First-principles data

Calculations on SnGeBi$_{4}$Te$_{8}$ (C2/m, monoclinic) with PBE0@PBE yield a computed smallest direct gap of 1.196 eV.
Calculations on the (100) surface plane of yttrium nickel borocarbide (YNi$_{2}$B$_{2}$C) (I4/mmm, tetragonal) (d$_{slab}$ = 7.0 Å) with DFT (PBE) yield a work function of 4.11 eV.
With DFT (r2SCAN), we obtain for a neutral missing Si atom (site 2 of 3) in HfSiC$_{2}$ (P3m1, trigonal) (36 atoms per supercell, pure elements as reference) (remark: doubtful: it includes the strain energy of another functional's geometry) a formation energy of 6.25 eV.
Calculations on Ga$_{12}$Te$_{9}$Se$_{2}$S (P31m, trigonal) with PBE+D3(BJ) yield a volume of 28.4 Å³/atom.